First-principles data

Cs2AgTaTeS3 in Cc / r2SCAN+rVV10 / formation energy per atom: -1.1 eV per atom
RhIr2S4 in C2/m, (100) surface / the study of adsorption in HSE06+D4 (starting from r2SCAN+rVV10's structures) / adsorption energy ΔE_H calculated with HSE06+D4: -1.14 eV / adsorption energy ΔE_S calculated with HSE06+D4: -1.31 eV / difference in adsorption energies ΔE_ads(H) − ΔE_ads(S) from D4-corrected HSE06: 0.18 eV
Hf10C6As5 in P-6m2 / r2SCAN meta-GGA / rigidity modulus: 112 GPa / Young's modulus: 278 GPa
YCu3Au2 in R3m / r2SCAN meta-GGA / rigidity modulus: 43 GPa / Young's modulus: 115 GPa